DFT results

Calculations on the (10-10) surface of Nb2IrAl3 in P63/mmc (8.9 Å film) with MS0 yield a density of electronic states g(E) within roughly 0.2 eV on either side of the Fermi level of 0.459 states/eV per atom.

With DFT-PBEsol, we obtain for a neutral Mo-on-Al antisite in Sr3Al2MoO9 in P-3m1 (45-atom cell) a cell spin magnetic moment of 2.997 μB and a highest spin magnetic moment among all atomic sites of 0.603 μB.

With DFT-HSE06, we obtain for a (11-20)-oriented surface of SrCa2Te3 in P-3m1, trigonal (13.6 Å film) an E_vac − E_CBM of 2.45 eV.

With DFT-PBEsol, we obtain for the point defect v(Bi)^0 in Ti4CuBi2 in C2/c, monoclinic (28-atom cell, from the pure elements) a defect formation enthalpy ΔHf of 3.13 eV.

Calculations on the (010) surface of Cd3Zn2SeTe4 in Imm2 (8.8 Å film) with PET-MAD-S 1.6 (machine-learned potential) yield a surface energy γ of 0.31 J m-2.

Calculations on the (100) surface of NiCu2Al in I-4m2 (5.4 Å film) with r2SCAN+rVV10 (remark: doubtful) yield a density of electronic states g(E) within roughly 0.2 eV on either side of the Fermi level of 0.480 states/eV per atom.

Calculations on a (11-20)-oriented surface of HfTi2C2N in P3m1, trigonal (9.3 Å film) with HSE03+SOC yield a theoretical electronic band gap of 0.00 eV.

Calculations on infinite-layer SrCuO2 with v2-sregTM yield a density of electronic states g(E) within roughly 0.4 eV on either side of the Fermi level of 0.188 states/eV per atom.

Calculations on a (001) film of MgIn8 (about 10 Å thick, with Al for the outermost In) with GAM yield a WF of 3.94 eV.

With r2SCAN+D3(BJ)-ATM, we obtain for the point defect v(Al)^0 (next to 2 As and 2 P) in Ga3AlP3As in Pmm2, orthorhombic (32-atom cell) a theoretical largest gap near EF of 1.123 eV and a theoretical electronic gap between occupied and empty levels of 0.000 eV.

With DFT-HSE06, we obtain for the point defect Zr(Ni)^0 (4-fold site) in Zr4Ni7Ge6 in Im-3m, cubic (34-atom cell, from the pure elements) (remark: doubtful: it includes the strain energy of another functional's geometry) a defect formation enthalpy ΔHf of 1.97 eV.

Calculations on Pt substituting for Ag in Ag3AsO4 in P-43n (1 in 12) with DFT-r2SCAN yield an energy of substitution of 1.45 eV.